[r2SCAN] HfFe3Co4 [Im-3m]: bulk modulus = 184 GPa
[r2SCAN] Ag2MgO2 [P-1]: crystallographic density D_x = 6.44 g/cm3, E_hull (compound itself excluded from the hull) = 43 meV atom⁻¹, atomization energy per atom = 3.86 eV/atom
[r²SCAN+rVV10] HfIrSiTe6 [Pmn21]: net magnetization = 0.0 μB per atom
[r2SCAN] Ba2ZnUO6 [Fm-3m]: volume per atom = 15 A^3/atom
[r2SCAN] Mn3B [P42/n]: volume per atom = 10 A^3/atom
[r²SCAN+rVV10] In2TeS2 [I41md]: net magnetization = 0.0 μB per atom
[r²SCAN+rVV10] Ca2NI [R-3m]: net magnetization = 0.0 μB per atom
[r²SCAN+rVV10] Ag2S2O5 [C2]: volume per atom = 14 A^3/atom